Computed values

When Pd$_2$B (Pnnm, no. 58) is calculated with LAK (remark: not checked against measurements), the a-axis ρ₀λ figure of merit in the constant-mean-free-path approximation is 13.1 ×10⁻¹⁶ Ω m², the b-axis ρ₀λ figure of merit in the constant-mean-free-path approximation is 7.77 ×10⁻¹⁶ Ω m², the (ρ₀λ)_c, constant mean free path is 23.2 ×10⁻¹⁶ Ω m² and the directionally averaged resistivity–mean free path product, constant-λ approximation is 12.1 ×10⁻¹⁶ Ω m².